Computed values

MS1 predicts that the (001) surface of Pd4Ni (space group I4/mmm) (9.3 Å film) has a work function φ of 5.0 eV.